DFT results

ScF3(100) surface at its five-coordinated site, reaction Sc* + 3 F* + 3 CH3COOH(g) → Sc vacancy + Sc(CH3COO)3(g) + 3 HF(g) at a top Sc atom (originally bonded to 5 F), 1.62 nm² supercell
functional: r2SCAN+rVV10
remark: this method missed its lab check on which materials etch; includes a rearrangement of the surface; the vacancy's form may be peculiar to r2SCAN+rVV10
overall reaction energy per atom removed: 4.82 eV

baddeleyite-type HfO2, Al_Hf-Al_Hf pair, M_tot = 1 μ_B at q = -1, M_tot = 0 μ_B at q = -2, metastable state at q = -2
functional: HSE06 hybrid DFT
remark: one charge is never the lowest (negative U)
charge-state transition level (-1/-2) referenced to the VBM: 1.27 eV
charge-state transition level (-1/-2) under the CBM: 4.45 eV

2×1-reconstructed (100) face of silicon with one hydrogen atom chemisorbed on every dimer atom, band of the symmetric C-H stretch of CH3 bonded to O (one mode per cell) at the reacting site after the step Si-H* + Hf(MeCp)2Me(OMe) → Si-Hf(MeCp)2(OMe)* + CH4, 1.2 nm² surface cell
functional: rev-vdW-DF2
remark: the product may have lower forms
harmonic vibrational wavenumber ν̃: 2873 cm^-1

transition state 2 of the Si(OH)3-NH2 + HF2⁻ reaction in water (Si-N cleavage, silicon nitride cluster model), 6 further explicit waters, etchant at 1 mol/L, associative path; at this point: Si-N breaks
functional: B3LYP-D4/C-PCM
length of the Si–N bond to the leaving group: 3.178 angstrom
imaginary frequency magnitude: 51 cm^-1

the aqueous cleavage of the B-O bond of B(OH)2-OSi(OH)3 (a cluster model of borosilicate glass) by F⁻, no further explicit waters, etchant at 1 mol/L, associative path
functional: LC-ωPBE-D3(BJ)/SMD//B3LYP-D4
remark: this method missed its lab check; with so few waters the separated reactants lie too high, so the etchant seems too reactive
G_rel of the reactant complex (RC) at 25 °C, with the infinitely separated reactants set to zero: -58.1 kJ/mol
Gibbs free energy of the first transition state (B-F bond formation) relative to the separated reactants at 25 °C: -21.4 kJ/mol
ΔG(separated reactants → intermediate adduct) at 25 °C: -64.3 kJ/mol
relative free energy of TS2 at 25 °C (B-O cleavage, separated reactants taken as zero): 26.3 kJ/mol
ΔG of the product complex vs. separated reactants (25 °C): -22.6 kJ/mol

wurtzite AlN, Ca_Al-H_i pair, charge 0, atom: N with 1 H at 1.02 Å, 3 Al at 1.93 to 1.94 Å and 1 Ca at 2.23 Å, 1.0 Å from the defect
functional: r2SCAN meta-GGA
ground-state partial charge on nitrogen from Bader analysis: -2.04 e
change in N Bader charge relative to the perfect crystal: 0.36 e

bare Pnma-NiSi(010) (shortest cell edge along b), surface Ni atom (bonded to 6 Si, and to Hf of the adsorbate; 1.3 Å below the adsorbate-free surface's top heavy atom; one of 2 alike) beside reacted HfI4 (split into HfI2 (on Ni and Si), I (on Ni) and I (on Si)), adsorption density 0.89 nm⁻²
functional: r2SCAN+rVV10
remark: the thin slab distorts; the surface is metastable, as it has a lower form; other products may be lower
shortest Ni–Si bond length: 2.33 angstrom
Ni-Si bond length (max): 2.49 angstrom
Ni–Hf(ads) bond length: 3.06 angstrom

amorphous In-Ga-Zn oxide (In:Ga:Zn = 2:3:1), In atom (bonded to 5 O; to 6 O without the defect; 2.02 Å from the defect) at an O vacancy (charge +2; the missing O was bonded to 1 In, 2 Ga and 1 Zn; nearest metals In at 2.0 Å, Ga at 2.0 Å, Zn at 2.2 Å, Ga at 2.4 Å and Ga at 3.4 Å)
functional: r2SCAN meta-GGA
remark: not checked against measurements; a learned potential made the glass; includes a lasting rearrangement of the glass; without the cell's charged background, about 0.2 eV higher per unit of positive charge; with the core hole its sign may differ
initial-state indium 1s core-electron binding energy minus its mean value in the film without defects: 0.45 eV
ΔEB(In 1s, initial state) with respect to the same site in the defect-free cell: 0.46 eV

zinc-blende AlP in #216, Cu_Al
functional: r2SCAN meta-GGA
shortest Cu–P separation, defect charge -1: 2.31 angstrom
displacement of Cu from the lattice site in charge state -1: 0.03 angstrom
shortest Cu–P separation, defect charge -2: 2.29 angstrom
displacement of Cu from the lattice site in charge state -2: 0.01 angstrom

amorphous gallium zinc oxide with an atomic Ga:Zn ratio of 5:1, O atom (bonded to 3 Ga; 3.07 Å from the defect) at an O vacancy holding one H (charge +1; as H on metal; the missing O was bonded to 3 Ga; nearest metals Ga at 1.9 Å, Ga at 2.0 Å, Ga at 2.1 Å, Ga at 3.0 Å and Ga at 3.5 Å)
functional: r2SCAN meta-GGA
remark: such values missed their lab check; a learned potential made the glass
¹⁷O quadrupole coupling constant (C_Q): 2.32 MHz
η (EFG): 0.55

As vacancy near the HfO2/In-terminated InAs(001) interface, at 8.1 Å into InAs off interface 1, the cation-terminated InAs (001) upper face bordering HfO2, with bonds to 4 In
functional: HSE06 hybrid DFT
remark: one site in one model; this method missed its lab check
U_eff = E(q+1) + E(q−1) − 2E(q) at q = +2: -0.57 eV
U_eff = E(q+1) + E(q−1) − 2E(q) at q = +1: 0.98 eV
U_eff = E(q+1) + E(q−1) − 2E(q) at q = 0: -0.19 eV
U_eff = E(q+1) + E(q−1) − 2E(q) at q = -1: 0.61 eV

4H-SiC, C_Si-N_C pair, 4H polytype, charge 0, Cs symmetry, local vibrational mode: the 2nd highest of 3, mostly of atoms other than the defect's C and N, in a phonon gap
functional: HSE06 at r2SCAN's lattice
remark: its lab check passed, but had no case like this
ω_harm: 720 cm^-1